Computed values

According to r²SCAN and r²SCAN+rVV10, ordered W0.25Mo0.75Se2 [P-6m2, hexagonal] (remark: signs depend on the cell's orientation) has a Pockels coefficient (r22) of 0.09 pm/V.
According to r2SCAN meta-GGA, GaCuSeS [Cc, monoclinic] (remark: signs depend on the cell's orientation) has a Pockels coefficient (r51) of 2.72 pm/V, a Pockels coefficient (r13) of 2.57 pm/V, a Pockels coefficient (r42) of -2.54 pm/V, a Pockels coefficient (r23) of -2.44 pm/V, a Pockels coefficient (r53) of 0.95 pm/V and a Pockels coefficient (r31) of 0.62 pm/V.
At the r²SCAN+rVV10 level, Sb2O6S [P21212, orthorhombic] shows a highest phonon frequency of 1188 cm-1, a highest longitudinal phonon frequency at gamma of 1188 cm-1, a mean phonon frequency of 425 cm-1, a Debye temperature of the mean phonon frequency of 816 K, a widest phonon gap of 215 cm-1 and a zero point energy of 79.1 meV/atom.
At the r²SCAN+rVV10 and r²SCAN level, Ge7F16 [Cc] shows a strongest infrared line of 443 cm-1, a strongest infrared line's intensity of 462 km/mol, a total infrared intensity of 8960 km/mol and a highest polar longitudinal frequency of 640 cm-1.
According to r2SCAN meta-GGA, Zn2GeO4 [P4122] has a largest longitudinal e of 0.00 C/m², a largest longitudinal d of 0.0 pC/N, a largest shear d of 0.1 pC/N, a size of hydrostatic d of 0.0 pC/N, a largest longitudinal g of 0.0 mV m/N and a largest thickness coupling k2 of 0.0 %.
According to HSE06 + spin-orbit coupling, mobile electrons in TaLaCa2N4 [Pmn21, orthorhombic] has a Seebeck coefficient at 900 K (doping 1e+18 per cm³) of -662 μV/K, a Seebeck coefficient at 900 K (doping 1e+19 per cm³) of -464 μV/K, a Seebeck coefficient at 900 K (doping 1e+20 per cm³) of -271 μV/K and a Seebeck coefficient at 900 K (doping 1e+21 per cm³) of -117 μV/K.
According to r2SCAN meta-GGA, NiLa6Ge2S14 [P3, trigonal] (remark: without LO-TO splitting) has a highest zone-center phonon frequency of 426 cm-1.
At the r2SCAN meta-GGA level, Ti4GaN2 [Cmcm] shows a plasma energy (a) of 4.3 eV, a plasma energy (b) of 2.0 eV and a plasma energy (c) of 2.4 eV.
According to r2SCAN meta-GGA, Ni4ZrHf2As4 [Pm, monoclinic] has a mean on site force constant (Hf) of 176 N/m, a mean on site force constant (Zr) of 201 N/m, a mean on site force constant (Ni) of 110 N/m and a mean on site force constant (As) of 188 N/m.
According to HSE06 + spin-orbit coupling, mobile holes (h⁺) in ordered Mg0.75Cd0.25O [Pmn21, orthorhombic] has a Seebeck coefficient at 300 K (doping 1e+18 per cm³) of 725 μV/K, a Seebeck coefficient at 300 K (doping 1e+19 per cm³) of 527 μV/K, a Seebeck coefficient at 300 K (doping 1e+20 per cm³) of 330 μV/K and a Seebeck coefficient at 300 K (doping 1e+21 per cm³) of 146 μV/K.
According to r2SCAN meta-GGA, Ba4SrF10 [I4/m] has an isochoric specific heat at 298 K of 0.419 J/(g K).
At the HSE06 + spin-orbit coupling level, mobile electrons in clinoenstatite (magnesium metasilicate) shows a Seebeck coefficient at 600 K (doping 1e+18 per cm³) of -476 μV/K, a Seebeck coefficient at 600 K (doping 1e+19 per cm³) of -281 μV/K and a Seebeck coefficient at 600 K (doping 1e+20 per cm³) of -111 μV/K.
According to r2SCAN meta-GGA, MnMg3H7 [P63/mmc, hexagonal] has a nearest neighbours (Mn–H) of 1.62 Å and a nearest neighbours (Mg–H) of 1.88 Å.
According to r²SCAN + spin-orbit coupling, mobile electrons in RuSbP [Pmn21, orthorhombic] (remark: The undoped crystal's own electrons and holes change the coefficient by 10 μV/K or more up to 10¹⁸ per cm³ at 300 K, up to 10²⁰ at 600 K and up to 10²⁰ at 900 K, and the second set's often at heavier doping and lower temperature too. Those values hang on the gap, and on giving electrons and holes the same relaxation time. r2SCAN usually makes a gap too narrow. HSE06 gives these bands a gap of 0.61 eV) has a Seebeck coefficient at 600 K (doping 1e+18 per cm³) of -22 μV/K, a Seebeck coefficient at 600 K (doping 1e+19 per cm³) of -135 μV/K, a Seebeck coefficient at 600 K (doping 1e+20 per cm³) of -231 μV/K and a Seebeck coefficient at 600 K (doping 1e+21 per cm³) of -95 μV/K.
According to r²SCAN + spin-orbit coupling, mobile electrons in Ag2SiTe2Se [Cmc21, orthorhombic] (remark: The undoped crystal's own electrons and holes change the coefficient by 10 μV/K or more up to 10¹⁸ per cm³ at 900 K, and the second set's often at heavier doping and lower temperature too. Those values hang on the gap, and on giving electrons and holes the same relaxation time. r2SCAN usually makes a gap too narrow. HSE06 gives these bands a gap of 1.03 eV) has a Seebeck coefficient at 600 K (doping 1e+18 per cm³) of -388 μV/K, a Seebeck coefficient at 600 K (doping 1e+19 per cm³) of -217 μV/K, a Seebeck coefficient at 600 K (doping 1e+20 per cm³) of -137 μV/K and a Seebeck coefficient at 600 K (doping 1e+21 per cm³) of -78 μV/K.
According to r2SCAN meta-GGA, In2Zn5S8 [I-4m2, tetragonal] has an electron Frohlich coupling of 0.662, an electron polaron binding of 23 meV, an electron polaron mass of 0.22 m_e, a hole Frohlich coupling of 1.47, a hole polaron binding of 52 meV and a mean longitudinal polar phonon of 34 meV.